Dimethylbis(methylcyclopentadienyl)hafnium adsorbed on a full inhibitor layer of (dimethylamino)trimethylsilane (bound by SiMe3(NMe2) + H* → SiC3H9* + C2H7N; 2.8 per nm²) on a-SiO2 slab with 4.1 surface OH per nm² (1.45 nm² cell) was studied in transition-state theory on optB88-vdW//r²SCAN+rVV10 (remark: not checked against measurements; one patch of a glass that a learned potential made; the slab has a lower form; with estimated vibrations), where its log10 of the rate constant for non-dissociative desorption in s⁻¹ at 150 °C equals 9.2, its log10 of the rate constant for non-dissociative desorption in s⁻¹ at 250 °C equals 11.0 and its log10 of the rate constant for non-dissociative desorption in s⁻¹ at 350 °C equals 12.1.